Computed values

formula, space group, case, functional, remark, result
LuNbSi, P4/nmm, -, HSE06, -, calculated band gap 0.0 eV
SnMgLi2Se2S2, "Pc, No. 7", -, GGA-PBEsol, -, formation enthalpy -1.0 eV per atom
Zn5Ir2La5, "C2/m, No. 12", "(1 0 0)-oriented surface, 5.7 Å film", r²SCAN, -, E_vac − E_F 2.6 eV
Fe2YLaCSi2, "Cm, No. 8", -, OFR2, doubtful: it includes the strain energy of another functional's geometry, mixing enthalpy with respect to C2/m Y2Fe2CSi2 and C2/m La2Fe2CSi2 25.95 meV per atom
LaMg2As2, "P-3m1, No. 164", "(10-11)-oriented surface, 10.0 Å film", HSE06, -, mean density of states in a window of roughly ±0.2 eV centred on E_F 0.364 states/eV per atom
CoSeBr, "C2/m, No. 12", "ultrathin sheet, 2 layers", LDA, -, calculated band gap 0.4 eV
YCu4, I4/mmm, -, r²SCAN, -, mean density of states in a window of roughly ±0.2 eV centred on E_F 0.419 states/eV per atom
Ag2GeS3, Cc, "(010) surface, 18.1 Å film", HSEsol, doubtful: it includes the strain energy of another functional's geometry, surface energy 0.4 J/m²